At the PBEsol + non-self-consistent spin-orbit coupling on rescaled r²SCAN geometries level, a free-standing 0.46 nm diameter [100] nanowire of Mo2N (I41/amd) (modeled as a periodic Mo4N2 cell of 6 atoms) (remark: run without spin, though it may be magnetic) shows a density of states at the Fermi level of 1.23 states/(eV atom).
At the RPBE on rescaled r²SCAN geometries level, a free-standing 0.44 nm diameter [2-1-10] nanowire of Ru (P63/mmc) (3 atoms per unit cell) shows a density of states at the Fermi level of 1.25 states/(eV atom).
According to LDA on PBEsol geometries, Mo65O35 in the amorphous state (from a melt-quench simulation) (remark: a learned potential made the glass) has a density of states at the Fermi level of 0.55 states/(eV atom).
According to LDA on PBEsol geometries, randomly placed Ir vacancies in IrAl (Pm-3m) (2.8 defects per 100 lattice sites, i.e. 6% of the Ir sublattice) has a density of states at the Fermi level of 0.16 states/(eV atom).